Zn$_5$Ag (space group P4/mmm, no. 123) by r²SCAN → density of states within about 0.2 eV of the Fermi level 0.256 states/eV per atom, energy relative to the P-62m structure 49.53 meV/atom
AlMo$_2$Ni$_3$ (space group P4/mmm, no. 123) by r²SCAN → density of states within about 0.2 eV of the Fermi level 0.806 states/eV per atom, shear modulus (Hill average) 105.7 GPa, Young's modulus (Hill average) 274.6 GPa, elastic constant C11 391.7 GPa, elastic constant C12 121.3 GPa, elastic constant C13 183.1 GPa
WTa$_2$Hf$_3$N$_6$ (space group P3m1, no. 156) by rSCAN → density of states within about 0.4 eV of the Fermi level 0.313 states/eV per atom
NbCrBa$_2$O$_6$ (space group Fm$\bar{3}$m, no. 225) by PBEsol+SOC (remark: not the ground state) → magnetic moment 0.3 μB per atom
PtPdRh$_6$ (space group Cmmm, no. 65) by PBEsol → formation energy 0.0 eV per atom
Sn2PtS3Se3 (space group P3m1), at 4.5 GPa by HSE06+D3 → calculated band gap 0.6 eV
ZnAg$_2$Gd (space group C2/c, no. 15) by PET-OMat-S (machine-learned potential) (remark: without LO-TO splitting) → highest zone-center phonon 191 cm⁻¹
TaAgCu4 (space group F-43m) by HSE06 → density of states within about 0.2 eV of the Fermi level 0.198 states/eV per atom
EuHgPb (space group P63mc) by PBEsol → volume 28 Å³ per atom
Au$_2$Pd$_4$PtNi (space group I4/mmm, no. 139) by r²SCAN+rVV10 → volume 15 Å³ per atom
AlNb$_4$ (space group Fmmm, no. 69), uniaxial strain ε = +0.75% along [001] by r²SCAN → density of states within about 0.2 eV of the Fermi level 0.909 states/eV per atom, energy relative to the unstrained cell 0.367 meV/atom, uniaxial stress, positive in tension 1.352 GPa
BiScSrBaO$_6$ (space group R3, no. 146) by MACE-MPA-0 (machine-learned potential) → formation energy -2.6 eV per atom